Relaxed structures from a DFT study of the reaction O-SnMe3* + H2O → O-SnMe2(OH)* + CH4 (co-reactant's ligand exchange; following O-H* + SnMe4 → O-SnMe3* + CH4; the grafted Sn is bonded to one O of the surface) on hydroxylated bixbyite In2O3(111), with 3.4 bridging OH per nm²

They can include metastable forms and reference structures, such as a clean host or a free molecule. Learned potentials proposed many of the starting structures, and made any amorphous part.

A slab (C2H18In48O79Sn), relaxed in r2SCAN+rVV10 with the first 49 atoms held:
148
Lattice="14.3236 0 0 -7.1618 12.4046 0 0 0 27.5" pbc="T T F"
H 4.276 0.312 6.001
H 11.913 3.546 6
H 5.291 8.563 6
H 0.086 6.326 6.257
H -1.729 9.163 6.256
H 1.632 9.319 6.257
O 4.125 0.157 6.938
O 12.12 3.493 6.937
O 5.232 8.755 6.94
O -0.043 6.332 7.211
O 1.694 9.202 7.21
O -1.659 9.272 7.21
O 3.449 5.996 7.622
O -3.696 6.416 7.621
O 0.241 12.394 7.621
O 8.838 3.029 7.812
O 5.363 3.233 7.812
O 7.277 6.14 7.812
O 10.528 0.13 7.859
O 2.008 3.218 7.858
O 8.942 9.052 7.859
In -1.904 5.331 8.169
In 3.492 8.091 8.17
In -1.595 11.385 8.169
In 3.666 1.933 8.328
In 7.031 1.986 8.265
In 10.812 2.209 8.328
In 9.084 5.096 8.264
In 5.364 5.319 8.264
In 7 8.26 8.328
In -0.003 8.269 8.389
In 1.7 5.216 8.525
In -3.497 8.32 8.525
In 1.79 11.269 8.525
In 0.347 2.245 8.673
In -5.394 10.978 8.673
In 5.04 11.583 8.672
O 1.87 0.644 8.817
O 12.826 1.298 8.816
O 6.782 10.46 8.818
O -0.257 4.351 9.133
O 3.517 10.007 9.134
O -3.268 10.448 9.133
O 5.279 0.783 9.196
O 11.002 4.181 9.196
O 5.198 7.437 9.195
O -1.653 7.294 9.305
O 1.667 7.327 9.305
O -0.021 10.185 9.306
O 7.314 2.246 10.329
O 5.449 4.945 10.329
O 8.719 5.215 10.33
O 10.552 1.845 10.524
O 3.479 2.341 10.526
O 7.447 8.213 10.523
O 1.941 4.88 10.689
O -3.906 8.282 10.693
O 1.956 11.647 10.686
O 0.292 2.021 10.848
O -5.557 11.138 10.846
O 5.257 11.646 10.846
In 2.056 0.87 11.179
In 5.416 1.281 11.208
In 12.536 1.347 11.166
In 10.503 4.054 11.207
In 5.56 7.066 11.204
In 6.885 10.183 11.153
In 0 4.136 11.314
In -3.574 10.339 11.313
In 3.565 10.336 11.306
In 7.162 4.135 11.368
In 8.762 1.2 11.463
In 3.818 4.213 11.461
In 1.783 6.921 11.451
In 8.902 6.991 11.467
In -2.059 7.395 11.458
In 0.267 10.491 11.454
O -0.294 6.25 11.776
O 1.881 9.02 11.769
O -1.598 9.53 11.777
O -1.935 3.39 11.949
O 5.182 9.034 11.934
O -3.263 12.388 11.955
O 6.881 0.049 12.136
O 10.834 5.939 12.14
O 3.761 6.422 12.132
O 5.603 3.041 12.377
O 8.89 3.331 12.377
O 6.99 6.035 12.381
O 12.652 0.945 13.304
O 1.644 0.96 13.323
O 7.175 10.459 13.287
O 9.148 0.845 13.462
O 0.269 3.945 13.49
O 3.326 4.065 13.462
O 9 7.495 13.473
O -3.865 10.201 13.484
O 3.58 10.654 13.479
O 1.492 6.972 13.811
O -1.862 7.624 13.809
O 0.38 10.208 13.822
In 2.107 9.07 13.944
In -0.35 6.027 13.955
In -1.761 9.691 13.958
In -1.688 3.05 14.115
In 5.356 9.433 14.077
In -3.673 12.338 14.131
In 7.144 12.378 14.22
In 7.344 0.005 14.329
In 3.5 6.042 14.323
In 10.649 6.354 14.335
In 8.976 2.952 14.448
In 5.242 3.16 14.45
In 10.857 0.166 14.458
In 1.893 2.919 14.463
In 7.284 6.29 14.454
In 8.759 9.318 14.457
O -2.009 5.054 14.775
O 3.797 8.137 14.772
O -1.773 11.616 14.774
O 7.066 2.12 14.895
O 8.96 5.051 14.892
O 5.472 5.234 14.896
O 3.684 1.839 15.039
O 10.9 2.262 15.056
O 6.899 8.31 15.09
O 0.023 1.939 15.399
O -5.51 11.389 15.381
O 5.45 11.438 15.399
O 2.183 4.774 15.701
O -4.121 8.131 15.689
O 1.945 11.942 15.75
H -5.662 11.241 16.328
H -0.1 1.939 16.355
H 2.389 4.723 16.639
H -4.208 8.043 16.643
H 1.858 12.369 16.608
H 7.142 9.158 16.741
H 3.971 8.852 17.069
O 7.28 9.925 17.343
Sn 5.583 10.95 17.348
H 2.999 10.25 17.576
C 3.917 9.694 17.762
H 12.603 1.174 17.913
H -0.073 0.569 18.272
C 13.183 0.369 18.368
H 3.954 9.347 18.793
H 12.932 0.304 19.425

A slab (C2H18In48O79Sn), relaxed in r2SCAN+rVV10 with the first 49 atoms held:
148
Lattice="14.3236 0 0 -7.1618 12.4046 0 0 0 27.5" pbc="T T F"
H 4.276 0.312 6.001
H 11.913 3.546 6
H 5.291 8.563 6
H 0.086 6.326 6.257
H -1.729 9.163 6.256
H 1.632 9.319 6.257
O 4.125 0.157 6.938
O 12.12 3.493 6.937
O 5.232 8.755 6.94
O -0.043 6.332 7.211
O 1.694 9.202 7.21
O -1.659 9.272 7.21
O 3.449 5.996 7.622
O -3.696 6.416 7.621
O 0.241 12.394 7.621
O 8.838 3.029 7.812
O 5.363 3.233 7.812
O 7.277 6.14 7.812
O 10.528 0.13 7.859
O 2.008 3.218 7.858
O 8.942 9.052 7.859
In -1.904 5.331 8.169
In 3.492 8.091 8.17
In -1.595 11.385 8.169
In 3.666 1.933 8.328
In 7.031 1.986 8.265
In 10.812 2.209 8.328
In 9.084 5.096 8.264
In 5.364 5.319 8.264
In 7 8.26 8.328
In -0.003 8.269 8.389
In 1.7 5.216 8.525
In -3.497 8.32 8.525
In 1.79 11.269 8.525
In 0.347 2.245 8.673
In -5.394 10.978 8.673
In 5.04 11.583 8.672
O 1.87 0.644 8.817
O 12.826 1.298 8.816
O 6.782 10.46 8.818
O -0.257 4.351 9.133
O 3.517 10.007 9.134
O -3.268 10.448 9.133
O 5.279 0.783 9.196
O 11.002 4.181 9.196
O 5.198 7.437 9.195
O -1.653 7.294 9.305
O 1.667 7.327 9.305
O -0.021 10.185 9.306
O 7.311 2.249 10.329
O 5.448 4.945 10.33
O 8.717 5.212 10.328
O 10.548 1.845 10.522
O 3.478 2.341 10.528
O 7.449 8.215 10.523
O 1.942 4.881 10.69
O -3.907 8.28 10.691
O 1.958 11.645 10.689
O 0.291 2.023 10.846
O -5.559 11.14 10.847
O 5.26 11.645 10.847
In 2.053 0.872 11.175
In 5.415 1.279 11.209
In 12.534 1.348 11.159
In 10.501 4.054 11.205
In 5.563 7.069 11.206
In 6.887 10.183 11.165
In 0 4.139 11.312
In -3.582 10.333 11.314
In 3.571 10.325 11.303
In 7.16 4.135 11.371
In 8.757 1.2 11.458
In 3.819 4.214 11.464
In 1.785 6.923 11.454
In 8.902 6.988 11.464
In -2.058 7.394 11.456
In 0.267 10.489 11.457
O -0.293 6.251 11.776
O 1.884 9.018 11.77
O -1.605 9.531 11.775
O -1.936 3.391 11.945
O 5.195 9.034 11.947
O -3.268 12.384 11.953
O 6.881 0.05 12.138
O 10.841 5.935 12.134
O 3.763 6.425 12.136
O 5.6 3.039 12.378
O 8.891 3.337 12.381
O 6.992 6.033 12.38
O 1.634 0.972 13.322
O 12.641 0.954 13.296
O 7.191 10.474 13.304
O 9.142 0.869 13.459
O 0.268 3.945 13.489
O 3.327 4.069 13.465
O 9.016 7.483 13.469
O -3.88 10.194 13.491
O 3.59 10.642 13.465
O 1.492 6.975 13.812
O -1.861 7.621 13.81
O 0.371 10.204 13.804
In -0.348 6.029 13.955
In 2.106 9.079 13.951
In -1.766 9.689 13.956
In -1.691 3.05 14.106
In 5.365 9.428 14.109
In -3.678 12.338 14.115
In 7.136 12.39 14.217
In 7.343 -0.001 14.338
In 3.5 6.049 14.329
In 10.652 6.346 14.328
In 10.841 0.149 14.421
In 1.891 2.926 14.461
In 8.971 2.949 14.455
In 5.238 3.159 14.452
In 7.283 6.288 14.453
In 8.75 9.296 14.466
O -2.009 5.048 14.772
O 3.787 8.145 14.792
O -1.782 11.614 14.772
O 7.059 2.116 14.893
O 8.962 5.045 14.894
O 5.47 5.232 14.895
O 3.675 1.834 15.039
O 10.908 2.247 15.087
O 6.907 8.303 15.056
O 0.007 1.944 15.409
O -5.498 11.402 15.399
O 5.462 11.446 15.384
O 2.175 4.774 15.701
O -4.112 8.123 15.701
O 1.946 11.866 15.682
H -0.145 1.99 16.359
H -5.436 11.518 16.353
H 2.374 4.728 16.641
H -4.233 7.974 16.643
H 1.999 12.255 16.564
H 11.25 1.388 16.842
H 3.969 9.114 17.054
Sn 5.162 11.488 17.367
O 11.19 0.694 17.529
H 0.416 0.25 17.839
C 3.972 9.809 17.897
H 2.959 10.163 18.083
H 7.657 10.922 18.257
C 7.053 11.828 18.317
H 4.367 9.314 18.783
H 6.892 12.076 19.365
